DFT results

r²SCAN run on fcc Au(111) / bcc W(110) junction, bottom-to-top order, commensurate at 14:15 surface unit cells, ≤1.3% strain, close-packed directions aligned (remark: an idealized interface) finished: Bader charge transfer per unit area, bottom Au (positive when this Au donates electrons) = -4.1 e/nm², areal Bader charge density of the top W = 4.1 e/nm²